r2SCAN run on La3TlN (Pm-3m, no. 221) finished: 300 K resistivity of 8-nm-wide square nanowires calculated with the r²SCAN functional = 58.8 uOhm cm
r2SCAN run on WC-type OsB finished: 300 K resistivity of 8-nm-wide square nanowires calculated with the r²SCAN functional = 13.5 uOhm cm
r2SCAN run on MgRh4Al3 (P4/mmm, no. 123) finished: 300 K resistivity of 8-nm-wide square nanowires calculated with the r²SCAN functional = 25.3 uOhm cm
r2SCAN run on SrLaPt2Sb2 (P63/mmc) finished: 300 K resistivity of 8-nm-wide square nanowires calculated with the r²SCAN functional = 39.8 uOhm cm
r2SCAN run on BaPdP (P-6m2, no. 187) finished: 300 K resistivity of 8-nm-wide square nanowires calculated with the r²SCAN functional = 30.2 uOhm cm
r2SCAN run on CrB-type YSi (Cmcm) finished: 300 K resistivity of 8-nm-wide square nanowires calculated with the r²SCAN functional = 17.1 uOhm cm
r2SCAN run on Li2Cu2H (R-3m, no. 166) finished: 300 K resistivity of 8-nm-wide square nanowires calculated with the r²SCAN functional = 9.2 uOhm cm
r2SCAN run on Sc2PbC (P63/mmc, no. 194) finished: 300 K resistivity of 8-nm-wide square nanowires calculated with the r²SCAN functional = 27.9 uOhm cm
r2SCAN run on LaRhGa3 (Cmcm, no. 63) finished: 300 K resistivity of 8-nm-wide square nanowires calculated with the r²SCAN functional = 49.6 uOhm cm
r2SCAN run on Heusler ScPd2In finished: 300 K resistivity of 8-nm-wide square nanowires calculated with the r²SCAN functional = 26.1 uOhm cm
r2SCAN run on TiB (Cmcm) finished: 300 K resistivity of 8-nm-wide square nanowires calculated with the r²SCAN functional = 13.5 uOhm cm
r2SCAN run on SrPtSb (P-6m2, no. 187) finished: 300 K resistivity of 8-nm-wide square nanowires calculated with the r²SCAN functional = 28.6 uOhm cm
r2SCAN run on Th2AsS (P4/mmm, no. 123) finished: 300 K resistivity of 8-nm-wide square nanowires calculated with the r²SCAN functional = 31.3 uOhm cm
r2SCAN run on CsCaAuHg3 (P3m1) finished: 300 K resistivity of 8-nm-wide square nanowires calculated with the r²SCAN functional = 49.9 uOhm cm
r2SCAN run on Hf2InS (P-6m2, no. 187) finished: 300 K resistivity of 8-nm-wide square nanowires calculated with the r²SCAN functional = 49.0 uOhm cm
r2SCAN run on NaVB4 (P6/mmm, no. 191) finished: 300 K resistivity of 8-nm-wide square nanowires calculated with the r²SCAN functional = 53.0 uOhm cm